Computed values

zirconium silicon sulfide (001) [P4/nmm] covered by iron monoboride (210) [Pnma] by r²SCAN+rVV10 => work of separation 0.78 J/m², shortest distance across 2.25 Å, contact potential 0.26 eV
β-Al0.25Ga1.75O3/β-Ga2O3 on β-Ga2O3(−201) by a dielectric-dependent hybrid + spin-orbit coupling => electron barrier from the first layer into the second -0.151 eV, computed first layer's gap 5.247 eV, computed second layer's gap 5.050 eV
TbHg (111) [Pm-3m] covered by silver (111) [Fm-3m] by r²SCAN+rVV10 => work of separation 1.98 J/m², shortest distance across 2.71 Å, contact potential 0.62 eV
P63/mmc Tc(10-10) on Cmc21 MoP2(010) by r²SCAN+rVV10 => work of separation 3.61 J/m², shortest distance across 2.25 Å, contact potential -0.33 eV
Si in place of In at the interface of TiN(001) on InP(001), 1.43×10¹⁴ per cm² by r²SCAN (remark: the Fermi level reaches a band edge; an idealized interface; this method failed its lab check on Si and Ge) => shift of the electron barrier (doped less clean) -0.46 eV
P42/nmc ZrO2(101) on Pmn21 Ag3PS4(100) by r²SCAN+rVV10 => work of separation 0.58 J/m², shortest distance across 2.23 Å, interface dipole 0.21 eV
TaSn2 on Si(110) by r²SCAN => interface energy 0.95 J/m²
PdTe on Si(111) by r²SCAN => interface energy 0.09 J/m²
cobalt chromite (111) [Fd-3m]/RbErO2 (0001) [R-3m] heterointerface by r²SCAN+rVV10 with HSE06 band edges (remark: 4f levels left out) => valence offset (film less substrate) -1.38 eV, conduction offset (film less substrate) -2.62 eV
palladium sulfide (001) [P42/m] covered by lanthanum antimonide (100) [Fm-3m] by r²SCAN+rVV10 (remark: this method failed a lab check: work of separation) => work of separation 1.81 J/m²
terbium phosphate (100) [I41/amd] covered by cadmium sulfide (10-10) [P63mc] by r²SCAN+rVV10 => work of separation 0.39 J/m², shortest distance across 2.33 Å, interface dipole 0.42 eV
Ca3GeO (121) [Imma] covered by aluminum (110) [Fm-3m] by r²SCAN+rVV10 => shortest distance across 2.71 Å, interface dipole 1.84 eV
YPd3 (111) [Pm-3m] contact to SrMg2N2 (0001) [P-3m1] by r²SCAN+rVV10 with HSE06 band edges (remark: this method failed a lab check: a barrier's change between two metals on one substrate) => electron barrier 1.64 eV, hole barrier 1.30 eV
a-HfSiO4 covered by crystalline Ta3MoC4, with 7 interfacial O atoms per nm² by r²SCAN with HSE06 band edges (remark: a learned potential made the glass; doubtful) => hole barrier 4.219 eV
Hf3Al on amorphous HfO2 by r²SCAN (remark: a learned potential made the glass) => work function of the parted electrode 3.576 eV, unrelaxed work of separation 3.465 J/m²
TiPt3/aluminum nitride (0001) Schottky contact by r²SCAN => interface energy 1.85 J/m²